First-principles data

| formula | case | functional | remark | result |
|---|---|---|---|---|
| Zn + Re system (two neutral atoms in free space) | lowest state found, impact parameter b = 0, vs. Ecm | scalar-relativistic LDA | not checked against measurements | distance of closest approach at 300 eV 0.873 Å; distance of closest approach at 1000 eV 0.656 Å; distance of closest approach at 3000 eV 0.4821 Å |
| an isolated pair of neutral Ne and Rh atoms | lowest electronic state found, head-on collision, by centre-of-mass energy | scalar-relativistic MP2 | not checked against measurements; less sure, as one determinant describes the pair poorly | distance of closest approach at 1 eV 1.935 Å; distance of closest approach at 3 eV 1.688 Å; distance of closest approach at 100 eV 0.923 Å |
| Ne + Ir system (two neutral atoms in free space) | lowest state found, impact parameter b = 0, vs. Ecm | scalar-relativistic CCSD(T) | not checked against measurements; lacks spin-orbit coupling, which matters here; less sure, as one determinant describes the pair poorly | distance of closest approach at 1 eV 2.100 Å; distance of closest approach at 100 eV 0.963 Å |
| Mg + Co system (two neutral atoms in free space) | lowest state found, impact parameter b = 0, vs. Ecm | scalar-relativistic PBE0 | not checked against measurements | distance of closest approach at 1000 eV 0.4298 Å; distance of closest approach at 3000 eV 0.2841 Å |
| an isolated pair of neutral K and Ta atoms | lowest electronic state found, head-on collision, by centre-of-mass energy | scalar-relativistic MP2 | not checked against measurements; lacks spin-orbit coupling, which matters here; less sure, as one determinant describes the pair poorly | distance of closest approach at 1 eV 2.317 Å; distance of closest approach at 3 eV 2.006 Å |
| Cr + Hf system (two neutral atoms in free space) | lowest state found, impact parameter b = 0, vs. Ecm | scalar-relativistic MP2 | not checked against measurements; lacks spin-orbit coupling, which matters here; far from CCSD(T), as second order isn't enough | distance of closest approach at 10 eV 1.348 Å; distance of closest approach at 30 eV 1.222 Å |
| an isolated pair of neutral Cl and Pd atoms | lowest electronic state found, head-on collision, by centre-of-mass energy | scalar-relativistic CCSD(T) | not checked against measurements | distance of closest approach at 1000 eV 0.562 Å; distance of closest approach at 3000 eV 0.3838 Å |
| V + Pt system (two neutral atoms in free space) | lowest state found, impact parameter b = 0, vs. Ecm | scalar-relativistic CCSD(T) | not checked against measurements; lacks spin-orbit coupling, which matters here; less sure, as one determinant describes the pair poorly | distance of closest approach at 1 eV 1.650 Å |
| Cu + Ir system (two neutral atoms in free space) | lowest state found, impact parameter b = 0, vs. Ecm | scalar-relativistic CCSD(T) | not checked against measurements; lacks spin-orbit coupling, which matters here | distance of closest approach at 1 eV 1.820 Å; distance of closest approach at 3 eV 1.728 Å; distance of closest approach at 10 eV 1.552 Å; distance of closest approach at 30 eV 1.338 Å; distance of closest approach at 100 eV 1.092 Å |
| Ag + Tl system (two neutral atoms in free space) | lowest state found, impact parameter b = 0, vs. Ecm | scalar-relativistic ωB97M-V | not checked against measurements | distance of closest approach at 300 eV 1.016 Å; distance of closest approach at 1000 eV 0.759 Å; distance of closest approach at 3000 eV 0.558 Å |
| homonuclear pair of neutral xenon atoms in isolation | lowest state found, impact parameter b = 0, vs. Ecm | scalar-relativistic CCSD(T) | the same calculation in r2SCAN missed its lab check on noble gases' repulsion below 80 eV | distance of closest approach at 1 eV 3.015 Å; distance of closest approach at 3 eV 2.650 Å; distance of closest approach at 10 eV 2.218 Å; distance of closest approach at 30 eV 1.808 Å; distance of closest approach at 100 eV 1.380 Å; distance of closest approach at 300 eV 1.050 Å |
| Ca + Pd system (two neutral atoms in free space) | lowest state found, impact parameter b = 0, vs. Ecm | scalar-relativistic PBE0 | not checked against measurements | distance of closest approach at 1000 eV 0.586 Å; distance of closest approach at 3000 eV 0.4003 Å |